Calculated properties

MnGa2TeO8 [Cmmm, No. 65] by r²SCAN+U → electron occupation of the 3d subshell per manganese atom 4.7, VBM-referenced center of mass of the occupied Mn 3d partial DOS -4.26 eV, electron occupation of the 4s subshell per gallium atom 0.5, VBM-referenced center of mass of the occupied Ga 4s partial DOS -6.30 eV, electron occupation of the 4p subshell per gallium atom 0.7, VBM-referenced center of mass of the occupied Ga 4p partial DOS -4.32 eV
MgAs2S4 [C2/m, No. 12] by r²SCAN+rVV10 → electron occupation of the 4s subshell per arsenic atom 1.8, VBM-referenced center of mass of the occupied As 4s partial DOS -10.98 eV, electron occupation of the 4p subshell per arsenic atom 2.8, electron occupation of the 3p subshell per sulfur atom 4.6, VBM-referenced center of mass of the occupied S 3p partial DOS -2.80 eV
C13H12N4O2 [P-1, No. 2] by r²SCAN+rVV10 → electron occupation of the 2p subshell per carbon atom 2.6, VBM-referenced center of mass of the occupied C 2p partial DOS -5.79 eV, electron occupation of the 1s subshell per hydrogen atom 0.6, VBM-referenced center of mass of the occupied H 1s partial DOS -6.59 eV, electron occupation of the 2p subshell per oxygen atom 4.5, VBM-referenced center of mass of the occupied O 2p partial DOS -4.44 eV
Ba4Cu [I4/m, No. 87] by r²SCAN → electron occupation of the 5p subshell per barium atom 6.0, centre of gravity of the occupied Ba 5p states with respect to the Fermi energy -14.56 eV, electron occupation of the 3d subshell per copper atom 9.9, centre of gravity of the occupied Cu 3d states with respect to the Fermi energy -2.58 eV
MnIn3O6 [R-3, No. 148] by r²SCAN+U → electron occupation of the 2p subshell per oxygen atom 5.0, VBM-referenced center of mass of the occupied O 2p partial DOS -3.89 eV
YCuZnIn [F-43m, No. 216] by r²SCAN → electron occupation of the 4d subshell per yttrium atom 2.7, centre of gravity of the occupied Y 4d states with respect to the Fermi energy -2.73 eV, electron occupation of the 3d subshell per copper atom 9.7, centre of gravity of the occupied Cu 3d states with respect to the Fermi energy -3.39 eV, electron occupation of the 3d subshell per zinc atom 9.9, centre of gravity of the occupied Zn 3d states with respect to the Fermi energy -8.04 eV
La2Ag4ZnAl3 [P-4m2, No. 115] by r²SCAN → electron occupation of the 3d subshell per zinc atom 10, centre of gravity of the occupied Zn 3d states with respect to the Fermi energy -7.36 eV, electron occupation of the 3p subshell per aluminum atom 2.5, centre of gravity of the occupied Al 3p states with respect to the Fermi energy -2.19 eV
BaRhIn2 [Cmcm] by r²SCAN → electron occupation of the 5p subshell per barium atom 5.9, centre of gravity of the occupied Ba 5p states with respect to the Fermi energy -13.67 eV, electron occupation of the 4d subshell per rhodium atom 8.6, centre of gravity of the occupied Rh 4d states with respect to the Fermi energy -1.91 eV, electron occupation of the 5s subshell per indium atom 1.3, centre of gravity of the occupied In 5s states with respect to the Fermi energy -5.59 eV